bare W(110), reaction Hf(NMe2)4 → C8H23HfN4* + H* (by C-H scission; Hf(NMe2)4 = tetrakis(dimethylamido)hafnium) at a full inhibitor layer of CF3COOH (bound by CF3COOH → C2OF3* + O* + ½ H2; 3.4 per nm²), 1.48 nm² cell, gas at 10 Pa by transition-state theory on r²SCAN+rVV10 (remark: not checked against measurements; from a constrained structure, not a true saddle; the adsorbed precursor is ionized, so this holds only at about one per cell; with estimated vibrations) → log10(ν / s⁻¹) of the reaction out of the adsorbed state at 250 °C 8.5, log10 of the first-order rate constant for reaction of the adsorbed species, in s⁻¹, at 250 °C 13.0
a-SiO2 with an OH site density of 4.1 sites/nm², reaction [C5H9O2]* + MoCl5 → Cl* + [C5H9O2]MoCl4 at a full inhibitor layer of pivalic acid (bound by tBuCOOH + OH* → C5H9O2* + H2O; 2.8 per nm²), less one molecule per cell,, 1.45 nm² cell, gas at 10 Pa by transition-state theory on r²SCAN+rVV10 (remark: not checked against measurements; a higher saddle may lie on the way; an unconfirmed saddle; one patch of a glass that a learned potential made; the slab has a lower form; with estimated vibrations) → log10(ν / s⁻¹) of the reaction out of the adsorbed state at 400 °C 13.2, log10 of the first-order rate constant for reaction of the adsorbed species, in s⁻¹, at 400 °C -4.7
a-InGaZnO4 with an OH site density of 6.9 sites/nm², reaction SiMe3(NMe2) → SiMe3* + NMe2* (SiMe3(NMe2) = (dimethylamino)trimethylsilane), 1.16 nm² cell, gas at 10 Pa by transition-state theory on r²SCAN+rVV10 (remark: this method missed its lab check on sticking probabilities; a lower path may exist; one patch of a glass that a learned potential made; the slab has a lower form; with estimated vibrations) → log10(ν / s⁻¹) of the reaction out of the adsorbed state at 250 °C 11.4, log10 of the first-order rate constant for reaction of the adsorbed species, in s⁻¹, at 250 °C 3.6
bare Mo(110) slab, reaction [C6H5N]H* + SiH3(NiPr2) → [C6H5N]SiH3* + HNiPr2 (SiH3(NiPr2) = (diisopropylamino)silane) at a full inhibitor layer of aniline (bound by aniline → C6H6N* + ½ H2; 2.6 per nm²), 1.54 nm² cell, gas at 10 Pa by transition-state theory on r²SCAN+rVV10 (remark: not checked against measurements; an unconfirmed saddle; with estimated vibrations) → log10(ν / s⁻¹) of the reaction out of the adsorbed state at 250 °C 12.0, log10 of the first-order rate constant for reaction of the adsorbed species, in s⁻¹, at 250 °C -5.0
amorphous HfO2 with 6.7 OH per nm², reaction O-H* + Ru(PhEt)(Et-chd) → O-Ru(Et-chd)(PhEt·H)* (Ru(PhEt)(Et-chd) = (1-ethyl-1,4-cyclohexadiene)(ethylbenzene)ruthenium), 1.19 nm² cell, gas at 10 Pa by transition-state theory on r²SCAN+rVV10 (remark: this method missed its lab check on sticking probabilities; a lower path may exist; crowded by its periodic images; one patch of a glass that a learned potential made; with estimated vibrations) → log10(ν / s⁻¹) of the reaction out of the adsorbed state at 250 °C 12.2, log10 of the first-order rate constant for reaction of the adsorbed species, in s⁻¹, at 250 °C -6.2
pristine (100) surface of TiN, reaction PhSH → SPh* + H* (by S-H scission, with the H going to the surface's N; PhSH = benzenethiol), 1.16 nm² cell, gas at 10 Pa by transition-state theory on r²SCAN+rVV10 (remark: this method missed its lab check on sticking probabilities) → log10(ν / s⁻¹) of the reaction out of the adsorbed state at 250 °C 12.4, log10 of the first-order rate constant for reaction of the adsorbed species, in s⁻¹, at 250 °C 11.7
bare Co(0001) slab, reaction Hf(NMe2)4 → C8H23HfN4* + H* (by C-H scission; Hf(NMe2)4 = tetrakis(dimethylamido)hafnium) at a full inhibitor layer of bis(dimethylamino)dimethylsilane (bound by SiMe2(NMe2)2 → SiC6H17N2* + ½ H2; 0.7 per nm²), 1.47 nm² cell, gas at 10 Pa by transition-state theory on r²SCAN+rVV10 (remark: not checked against measurements; with estimated vibrations) → log10(ν / s⁻¹) of the reaction out of the adsorbed state at 250 °C 13.1, log10 of the first-order rate constant for reaction of the adsorbed species, in s⁻¹, at 250 °C -1.6
bare Ru(0001), reaction HfCpCl3 → Hf(C5H5)Cl2* + Cl* (HfCpCl3 = trichloro(cyclopentadienyl)hafnium) at a full inhibitor layer of acetic acid (bound by AcOH → C2H3O2* + ½ H2; 7.6 per nm²), 1.57 nm² cell, gas at 10 Pa by transition-state theory on r²SCAN+rVV10 (remark: not checked against measurements; from a constrained structure, not a true saddle; the inhibitors move aside, over an unknown barrier; with estimated vibrations) → log10(ν / s⁻¹) of the reaction out of the adsorbed state at 250 °C 11.8, log10 of the first-order rate constant for reaction of the adsorbed species, in s⁻¹, at 250 °C -40.4
Cu2O(100) with 5.6 bridging OH/nm² (model of native copper oxide), reaction O-H* + Hf(NMe2)4 → O-Hf(NMe2)3* + HNMe2 (Hf(NMe2)4 = tetrakis(dimethylamido)hafnium) at a full inhibitor layer of acetic acid (bound by AcOH + OH* → C2H3O2* + H2O; 5.6 per nm²), less one molecule per cell,, 1.43 nm² cell, gas at 10 Pa by transition-state theory on r²SCAN+rVV10 (remark: not checked against measurements; an unconfirmed saddle; with estimated vibrations) → log10(ν / s⁻¹) of the reaction out of the adsorbed state at 250 °C 13.1
NH2/NH-terminated amorphous Si3N4 (4.3 NH2/nm², 4.3 NH/nm²), reaction [C2H3O2]* + Hf(NO3)4 → NO3* + [C2H3O2]Hf(NO3)3 at a full inhibitor layer of acetic acid (bound by AcOH + NH2* → C2H3O2* + NH3; 4.3 per nm²), 1.16 nm² cell, gas at 10 Pa by transition-state theory on r²SCAN+rVV10 (remark: not checked against measurements; from a constrained structure, not a true saddle; its edge-sharing tetrahedra may be unusually reactive; one patch of a glass that a learned potential made; the slab has a lower form; with estimated vibrations) → log10(ν / s⁻¹) of the reaction out of the adsorbed state at 250 °C 13.1, log10 of the first-order rate constant for reaction of the adsorbed species, in s⁻¹, at 250 °C -13.5
bare C54-TiSi2(001), reaction MoO2Cl2 → MoOCl2* + O* at a full inhibitor layer of aniline (bound by aniline → C6H6N* + H*; 4.5 per nm²), 1.57 nm² cell, gas at 10 Pa by transition-state theory on r²SCAN+rVV10 (remark: not checked against measurements; from a constrained structure, not a true saddle; the slab has a lower form; the top may be a constrained point on the way into the layer; with estimated vibrations) → log10(ν / s⁻¹) of the reaction out of the adsorbed state at 400 °C 12.1, log10 of the first-order rate constant for reaction of the adsorbed species, in s⁻¹, at 400 °C 3.5
amorphous WO3 with 4.1 × 10¹⁴ OH/cm² (model of W native oxide), reaction O-[C5H13O2Si]* + Hf(NMe2)4 → O-Hf(NMe2)3* + [C5H13O2Si]NMe2 (Hf(NMe2)4 = tetrakis(dimethylamido)hafnium) at a full inhibitor layer of trimethoxy(propyl)silane (bound by Si(nPr)(OMe)3 + H* → SiC5H13O2* + CH4O; 2.0 per nm²), less one molecule per cell,, 1.46 nm² cell, gas at 10 Pa by transition-state theory on r²SCAN+rVV10 (remark: not checked against measurements; from a constrained structure, not a true saddle; one patch of a glass that a learned potential made; with estimated vibrations) → log10(ν / s⁻¹) of the reaction out of the adsorbed state at 250 °C 9.6, log10 of the first-order rate constant for reaction of the adsorbed species, in s⁻¹, at 250 °C -4.8
bare Cu(111), reaction [C4H9S]* + Hf(OiPr)4 → OiPr* + [C4H9S]Hf(OiPr)3* (Hf(OiPr)4 = tetraisopropoxohafnium) at a full inhibitor layer of butanethiol (bound by BuSH → C4H9S* + ½ H2; 6.1 per nm²), 1.48 nm² cell, gas at 10 Pa by transition-state theory on r²SCAN+rVV10 (remark: not checked against measurements; a higher saddle may lie on the way; a surface atom is drawn up, over an unknown barrier; an inhibitor lifts off the surface, over an unknown barrier; an unconfirmed saddle; with estimated vibrations) → log10(ν / s⁻¹) of the reaction out of the adsorbed state at 250 °C 11.9, log10 of the first-order rate constant for reaction of the adsorbed species, in s⁻¹, at 250 °C -18.6
a-Al2O3 with an OH site density of 7.2 sites/nm², reaction O-H* + MoO2Cl2 → O-MoO2Cl* + HCl at a full inhibitor layer of methanethiol (bound by MeSH + OH* → CH3S* + H2O; 4.5 per nm²), less one molecule per cell,, 1.11 nm² cell, gas at 10 Pa by transition-state theory on r²SCAN+rVV10 (remark: not checked against measurements; an unconfirmed saddle; one patch of a glass that a learned potential made; the slab has a lower form; with estimated vibrations) → log10(ν / s⁻¹) of the reaction out of the adsorbed state at 400 °C 13.2, log10 of the first-order rate constant for reaction of the adsorbed species, in s⁻¹, at 400 °C 3.0
Si(100)-(2×1):H with one H per dimer atom, reaction Si-H* + Mo(MeCp)(CO)2(NO) → Si-Mo(CO)2(NO)* + MeCpH (Mo(MeCp)(CO)2(NO) = dicarbonyl(methylcyclopentadienyl)(nitrosyl)molybdenum), 1.18 nm² cell, gas at 10 Pa by transition-state theory on r²SCAN+rVV10 (remark: this method missed its lab check on sticking probabilities; with estimated vibrations) → log10(ν / s⁻¹) of the reaction out of the adsorbed state at 250 °C 12.7, log10 of the first-order rate constant for reaction of the adsorbed species, in s⁻¹, at 250 °C -7.5
a-TiO2 with an OH site density of 4.1 sites/nm², reaction C4H12NSi* + H2O → C4H13NOSi + H* at a full inhibitor layer of bis(dimethylamino)dimethylsilane (bound by SiMe2(NMe2)2 + H* → SiC4H12N* + C2H7N; 2.0 per nm²), 1.46 nm² cell, gas at 10 Pa by transition-state theory on r²SCAN+rVV10 (remark: this method missed its lab check on layers' densities and losses; one patch of a glass that a learned potential made; with estimated vibrations) → log10(ν / s⁻¹) of the reaction out of the adsorbed state at 250 °C 11.6, log10 of the first-order rate constant for reaction of the adsorbed species, in s⁻¹, at 250 °C 1.0
native cobalt oxide, modelled as wurtzite CoO(0001) with 5.7 bridging OH/nm², reaction HfCl4 → HfCl3* + Cl* at a full inhibitor layer of acetic acid (bound by AcOH + OH* → C2H3O2* + H2O; 5.7 per nm²), less one molecule per cell,, 1.40 nm² cell, gas at 10 Pa by transition-state theory on r²SCAN+rVV10 (remark: not checked against measurements; from a constrained structure, not a true saddle; with estimated vibrations) → log10(ν / s⁻¹) of the reaction out of the adsorbed state at 250 °C 13.1, log10 of the first-order rate constant for reaction of the adsorbed species, in s⁻¹, at 250 °C 10.0
hydroxylated m-ZrO2(-111) slab carrying 4.5 bridging OH per nm², reaction O-H* + HfCp2Me2 → O-Hf(C5H5)Me2* + CpH (HfCp2Me2 = bis(cyclopentadienyl)dimethylhafnium), 1.33 nm² cell, gas at 10 Pa by transition-state theory on r²SCAN+rVV10 (remark: this method missed its lab check on sticking probabilities; a lower path may exist; includes a rearrangement of the surface; with estimated vibrations) → log10(ν / s⁻¹) of the reaction out of the adsorbed state at 250 °C 12.0, log10 of the first-order rate constant for reaction of the adsorbed species, in s⁻¹, at 250 °C 5.6